Calculated properties

- a-Ga-Zn-O (cation ratio Ga:Zn = 1:1), O atom (bonded to 1 Ga and 3 Zn; 2.89 Å from the defect) at interstitial H (charge -1; as H on metal; nearest metals Zn at 1.6 Å, Zn at 2.0 Å, Zn at 3.2 Å, Ga at 3.2 Å and Zn at 3.5 Å): LAK on r2SCAN geometries (remark: such values missed their lab check; a learned potential made the glass; usually not the lowest form at this charge; the sign means little, as η is near 1) quadrupole coupling C_Q of ¹⁷O -2.31 MHz
- amorphous Ga-Zn oxide (Ga:Zn = 1:5), O atom (bonded to 1 Ga and 3 Zn; 2.79 Å from the defect) at an O vacancy (charge 0; the missing O was bonded to 4 Zn; nearest metals Zn at 1.5 Å, Zn at 1.7 Å, Zn at 2.4 Å, Zn at 2.9 Å and Zn at 3.0 Å): r2SCAN meta-GGA (remark: not checked against measurements; a learned potential made the glass; includes a lasting rearrangement of the glass; with the core hole its sign may differ) initial-state O 1s binding-energy shift (relative to its element's mean in the defect-free film) 0.43 eV, initial-state O 1s binding-energy shift (relative to the same atom without the defect) 0.13 eV
- bimolecular oxidative-addition reaction between Ir(CH2CHCH2)(CO)3(g) and SiH2Cl2(g) producing IrH(CH2CHCH2)(SiHCl2)(CO)3(g): ωB97X-D3(BJ) Si-H distance (broken bond, in the product) 2.53 Å, Si-H Mayer bond order (broken bond, in the product) 0.12, Ir-Si distance (new bond in the product) 2.36 Å, Ir-Si Mayer bond order (new bond in the product) 0.78, Ir-H distance (new bond in the product) 1.62 Å, Ir-H Mayer bond order (new bond in the product) 0.74
- anatase O2Ti, Ni substitutional on Ti, charge +2, spin 1, about C2 symmetry, nucleus: Ni with 6 O at 1.84 to 1.86 Å, part of the defect, 1.84 Å from the atom with the most spin: PBEsol on HSE06 geometries (remark: transition-metal guests' couplings missed their lab check; a lower, rearranged state exists) isotropic ⁶¹Ni hyperfine coupling a 18.7 MHz, axial ⁶¹Ni hyperfine coupling b (A∥ = a + 2b) 12.8 MHz
- α-quartz O2Si (space group P3221, no. 154), Mg substitutional on Si paired with a Li interstitial, charge 0, spin 1/2, about C1 symmetry, nucleus: O with 2 Si at 1.59 to 1.63 Å, 2.53 Å from the atom with the most spin: HSE06 hybrid DFT net p spin on the atom (in its PAW sphere) 0.040 electrons
- the second transition state in the aqueous oxidation of the Si-Si bond of SiH2F-SiH3 (a cluster model of silicon) by peracetic acid with HF, 3 further explicit waters, etchant at 1 mol/L, its parts already together, multistep oxidation; at this point: Si-O forms, Si-Si breaks, O-O breaks and 3 H transfers: ωB97M-V/SMD//B3LYP-D4 Si-Si Wiberg bond order (bond to the leaving group) 0.73, intrinsic atomic orbital charge on the central Si 1.03 e, intrinsic atomic orbital charge on the leaving Si 0.35 e
- 1T-HfS2 (space group P-3m1, no. 164), Na substitutional on Hf: r2SCAN+rVV10 with HSE06 band edges (remark: a further charge may be stable) lowest stable charge -3 e
- zircon (O4SiZr), Y substitutional on Zr paired with a vacant O site, charge -1: r2SCAN meta-GGA (remark: such values missed their lab check, which had only other elements) initial-state Zr 3d binding-energy shift from the perfect crystal (one atom 2.9 Å from the defect's centre) -0.45 eV
- amorphous In-Ga-Zn-O (In:Ga:Zn = 3:2:1), In atom (bonded to 6 O; to 5 O without the defect; 2.75 Å from the defect) at interstitial H (charge -1; as a hydroxyl; nearest metals Ga at 2.5 Å, Ga at 2.6 Å, Ga at 2.6 Å, In at 2.8 Å and In at 2.8 Å): HSE06 on r2SCAN geometries (remark: such values missed their lab check, which had only other elements; a learned potential made the glass; it may ionize in a larger cell; metals trap two of the electrons, and in HSE06 such forms are almost never as stable as charge +1; includes a lasting rearrangement of the glass) quadrupole coupling C_Q of ¹¹⁵In 192 MHz
- diamond cubic Si (space group Fd-3m, no. 227), Ge on a lattice site paired with a F interstitial, net spin 1 μB at charge 0 and 0 μB at charge -1, in a metastable form at charge -1: HSE06 hybrid DFT (remark: one charge is never the lowest (negative U); it has rearranged away from the named sites; the pair isn't bound at some charges; one charge would lose its carrier to a band; such values missed their lab check) emission width at 0 K (hole capture at charge -1) 0.13 eV
- gas-phase dissociation LaCl3(PMe3) → LaCl3 + PMe3: B2GP-PLYP-D3(BJ)//ωB97X-D3(BJ) (remark: not checked against measurements) bond dissociation energy at 0 K 1.44 eV
- HfO4Zr (space group Pc, no. 7), Al substitutional on Zr paired with an Y substitutional on Hf, polar orthorhombic phase, Hf and Zr in alternate (001) planes, charge -2, atom: Al with 6 O at 1.86 to 2.09 Å, part of the defect: HSE06 ΔSCF on r2SCAN geometries (remark: such values missed their lab check, which had only other elements) core-level Al 2p binding-energy shift (relative to Al on Hf's site at charge -1) -0.20 eV
- reaction Ir(MeCp)(cod)* + O* → Ir(cyclo[CCH2CH2CHCHCH2CH2CH])(MeCp)* + OH* on Ir(100), cod: 1,5-cyclooctadiene: rev-vdW-DF2 (remark: this method missed its lab check; a lower path, on which other bonds change too, may exist) activation barrier from the separately adsorbed reactants 0.68 eV
- diamond (Fd-3m) with In on 1.56% of the C sites (2.8×10²¹ cm⁻³), periodic array of neutral dopants, at the undoped r2SCAN lattice, no spin-orbit coupling: LAK on r2SCAN geometries (remark: not checked against measurements; one dopant per cell can't show mixed charge states) number of free carriers per dopant in the host's bands 0.00
- hydroxylated (0001) surface of α-Al2O3 at a bridging OH coverage of 15.3 nm⁻², band of the O-H stretch of hydrogen-bonded OH bonded to two Al (the lower in wavenumber of 2 such; one mode per cell) at the reacting site after the step O-SiMe3* + ZnEt2 → O-ZnEt* + SiMe3Et (earlier: SiMe3(NMe2) binds at O-H and loses NMe2 as HNMe2), 1.4 nm² cell: rev-vdW-DF2 (remark: not checked against measurements; the product may have lower forms) infrared intensity (per cell, field normal to the surface) 2.2 km/mol
- bimolecular oxidative-addition reaction between MoCl4(g) and Cl2(g) producing MoCl6(g): ωB97X-D3(BJ) activation entropy at 298 K and 1 bar (from separated reactants, triplet path) -149.8 J/(mol K), zero-point contribution to the activation enthalpy (from separated reactants, triplet path) 2.5 kJ/mol
- Al3Nb (space group I4/mmm, no. 139), W substitutional on Al, the lowest of the inequivalent sites, rich limits set by the pure elements or spontaneous vacancies, ignoring other compounds: RPBE on r2SCAN geometries (remark: not checked against measurements) solution energy (Nb-rich, W from bulk W) 1.65 eV, solution energy (Al-rich, W from bulk W) 2.21 eV
- Ag adatom on Au(111): r2SCAN+rVV10 (remark: this method missed its lab check on barriers) hopping diffusion barrier in the easiest direction 0.087 eV
- slab model of the orthorhombic Pca21 ZrO2 (010) surface (free-standing, 6 cation layers), polar axis c, 2×1 cell, bare, doped with 1 Ti for Zr per 54 Å² cell, dopants in the middle layers: r2SCAN+rVV10 (remark: not checked against measurements) mean effective coordination number of Ti 5.4, mean bond length of Ti 1.958 Å, mean Bader charge of Ti 2.34 e, mean change in the bond vectors far from the dopants 0.13 Å
- Fe_Ga defect near the interface of Si3N4 with the polar faces of GaN, 3.2 Å into the GaN from interface 1, the Ga face, (0001), of GaN against Si3N4: HSE06 hybrid DFT (remark: one site in one model; shallow levels aren't counted) stable charge with the Fermi level at the VBM of GaN 0.00 e, stable charge with the Fermi level at the CBM of GaN -1 e
- antipolar orthorhombic (Pbca) HfO2 with Gd on 6.25% of the cation sites and compensating vacancies on 1.56% of the O sites, clamped to the polar phase's (111) plane at 0% biaxial strain, in its own lowest orientation, one quasi-random Hf30Gd2O63 cell: r2SCAN+rVV10 mean Bader charge of Gd 2.21 e, mean Bader charge of Hf 2.73 e, mean Bader charge of O -1.37 e
- SiH3 on the Si-terminated (10-12) surface of NbSi2 precovered with 5.2 I/nm², 1.53 nm² cell: RPBE//rev-vdW-DF2 (remark: the same calculation in rev-vdW-DF2 missed its lab check on clean surfaces; the layer rearranges into a higher form than its reference, and a lower one may exist; an adsorbed state may be short-lived) formation energy (against SiH4(g) and H2(g)) -0.12 eV, change in adsorption energy from the clean surface (positive if weaker) 0.29 eV
- gaseous HfCl4(py), name: tetrachloro(pyridine)hafnium: binary-encounter-Bethe (BEB) theory on G0W0 levels//ωB97X-D3(BJ) (remark: not checked against measurements) total electron-impact ionization cross section at 12 eV 0.606 Å², total electron-impact ionization cross section at 15 eV 4.65 Å², total electron-impact ionization cross section at 20 eV 11.8 Å², total electron-impact ionization cross section at 30 eV 21.6 Å², total electron-impact ionization cross section at 50 eV 29.3 Å², total electron-impact ionization cross section at 70 eV 30.7 Å²
- fluorinated wurtzite ZnO(10-10), with 11.9 F per nm², ligand transfer F* + BCl3 → Cl* + BFCl2, which hands Cl to a top Zn atom (originally bonded to 4 F and 1 O; already with 1 Cl in place of as many F), 1.34 nm² cell: HSE06-D3(BJ)//r2SCAN+rVV10 (remark: r2SCAN+rVV10 missed its lab check on barriers; a barrierless path may exist; the saddle covers only part of the step; the surface is metastable, as it has a lower form) activation barrier (from the start of the path) 0.09 eV, transition-state energy (relative to the separated reactants) -0.41 eV, reverse barrier (from the adsorbed products) 1.06 eV
- CuPd (space group Pm-3m), in tension along [100], other stresses relaxed: r2SCAN meta-GGA (remark: past the first instability in r2SCAN) stiffness of the softest long-wavelength acoustic wave (at 3.1% tensile strain) 12.4 GPa, stiffness of the softest long-wavelength acoustic wave (at 3.8% tensile strain) 10.6 GPa, stiffness of the softest long-wavelength acoustic wave (at 4.4% tensile strain) 9.2 GPa, stiffness of the softest long-wavelength acoustic wave (at 5.6% tensile strain) 7.3 GPa
- Cl_ad on RuAl(110) (mixed Al/Ru termination), 1.3 Cl atoms/nm², most stable site: rev-vdW-DF2 vibrational frequency of Cl in the fixed host (lowest of three modes) 95 cm⁻¹, vibrational frequency of Cl in the fixed host (middle of three modes) 129 cm⁻¹, vibrational frequency of Cl in the fixed host (highest of three modes) 222 cm⁻¹
- amorphous In-Ga-Zn-O (In:Ga:Zn = 3:1:1), O atom (neighbours Ga at 1.79 Å (which has 4 O), In at 2.06 Å (4 O), Zn at 2.08 Å (5 O); 3.28 Å from the defect) at an O vacancy holding one H (charge -1; as H on metal; the missing O was bonded to 3 In and 1 Ga; nearest metals Ga at 1.6 Å, In at 1.8 Å, In at 2.3 Å, In at 2.7 Å and In at 3.4 Å): r2SCAN meta-GGA (remark: not checked against measurements; a learned potential made the glass; metals trap two of the electrons, and in HSE06 such forms are almost never as stable as charge +1; without the cell's charged background, about 0.2 eV higher per unit of positive charge; with the core hole its sign may differ) initial-state O 1s binding-energy shift (relative to its element's mean in the defect-free film) -0.20 eV, initial-state O 1s binding-energy shift (relative to the same atom without the defect) -0.42 eV
- bimolecular oxidative-addition reaction between MoI4(g) and HI(g) producing MoHI5(g): ωB97M-V//ωB97X-D3(BJ) (remark: this method missed its lab check on transition metals' reaction enthalpies) reaction enthalpy at 298 K 120.3 kJ/mol, Gibbs energy of reaction at 100 °C and 1 bar 175.5 kJ/mol, Gibbs energy of reaction at 200 °C and 1 bar 190.4 kJ/mol, Gibbs energy of reaction at 300 °C and 1 bar 205.2 kJ/mol, Gibbs energy of reaction at 400 °C and 1 bar 219.8 kJ/mol
- AlGaSb2 (space group P-4m2, no. 115), Ge substitutional on Ga, an ordered alloy: DD-RSH-CAM (remark: this method missed its lab check) highest stable charge 1 e, lowest stable charge 0.00 e
- gaseous Fe(acac), name: (acetylacetonato)iron: CCSD(T)//ωB97X-D3(BJ) (remark: not checked against measurements) anion vertical detachment energy 0.79 eV
- the reaction SiH3CH3* → CH3* + SiH3* on Si-terminated C54-TiSi2(111) precovered with 1.7 C6H6 per nm², 1.82 nm² cell: rev-vdW-DF2 (remark: this method missed its lab check on clean surfaces' barriers; an adsorbed state may be short-lived) activation barrier from the adsorbed reactant 0.82 eV
- zircon-type HfO4Si, B substitutional on Si paired with a N substitutional on O, charge -1, spin 1/2, about Cs symmetry, nucleus: Si with 4 O at 1.62 to 1.63 Å, 4.12 Å from the atom with the most spin: r2SCAN on HSE06 geometries net spin on the atom (in its Voronoi cell) 0.000 electrons